Calculated properties

Q: What does PBEsol give for tetragonal Ta5Mo [P4/mmm, tetragonal]?
A: The C33 is 311.2 GPa, the C44 is 49.71 GPa, the Poisson's ratio (Voigt–Reuss–Hill average) is 0.370, the vL (polycrystal) is 4.316 km s⁻¹, the transverse acoustic velocity vT in polycrystalline form is 1.961 km s⁻¹ and the Debye temperature from elastic constants is 254.9 K.

Q: What does r2SCAN give for cubic PtAgZn2 [Fm-3m, cubic]?
A: The cell volume per atom is 14.8 A^3/atom.

Q: What does PBEsol give for RbCs2P [Fm-3m] (remark: without LO-TO splitting)?
A: The top zone-centre optical mode is 111 cm-1.

Q: What does PET-OMat-S (machine-learned potential) give for orthorhombic ZrTaNiSi3 [Amm2, orthorhombic]?
A: The compression modulus is 137 GPa.

Q: What does LDA give for tetragonal TaNi6Ga [P4/mmm, tetragonal]?
A: The mean density of states in a window of roughly ±0.2 eV centred on EF is 0.207 states/eV per atom.

Q: What does r2SCAN give for rhombohedral ordered Hg0.25Zn0.75S0.75Te0.25 [R3m, rhombohedral] (-1.6% uniaxial strain along [1-100]) (remark: doubtful: the cells may differ in a second way, such as a distortion that only some of them made, so their differences needn't come from the stated change)?
A: The longest center-to-vertex distance in the Hg coordination polyhedron is 2.872 Å.

Task: estimate the r²SCAN+SOC result for InGaAl2B2Sb6 [Cm] (remark: doubtful: it includes the strain energy of another functional's geometry).
Answer: enthalpy of mixing ΔH_mix from the P3m1 end members InAlBSb3 and GaAlBSb3 4.699 meV/atom

Task: estimate the r2SCAN result for orthorhombic PbSi7C2Ge6 [Imm2, orthorhombic] (+1.6% uniaxial strain along [001], other dimensions held) (remark: without LO-TO splitting).
Answer: top zone-centre optical mode 622 cm-1

Task: estimate the PBEsol result for rhombohedral magnesium germanium nitride (MgGeN2) [R-3m, rhombohedral].
Answer: minimum optical phonon frequency ω_min at the Γ point (imaginary modes negative) 213.3 cm-1, average high-frequency dielectric constant 6.300, long-wavelength index of refraction (isotropic average) 2.510 and Δn (ne − no) -0.198

Q: What does r2SCAN give for rhombohedral CaZnAl2 [R-3m, rhombohedral]?
A: The mean density of states in a window of roughly ±0.2 eV centred on EF is 0.383 states/eV per atom, the average vF is 6.749 10⁵ m/s, the Drude plasma energy ħω_p averaged over directions is 4.886 eV, the unscreened plasma energy in the basal plane is 5.016 eV, the ωp ∥ c is 4.617 eV and the ρ0λ averaged over transport directions is 15.77 10⁻¹⁶ Ω m².

Task: estimate the PET-OMat-S (machine-learned potential) result for tetragonal BaSe2S [P-42_1m, tetragonal] (-1% uniaxial strain along [100]).
Answer: minimum optical phonon frequency ω_min at the Γ point (imaginary modes negative) 53.03 cm-1

Q: What does HSE06 give for BaBeAsH [P3m1]?
A: The cell volume per atom is 18.3 A^3/atom.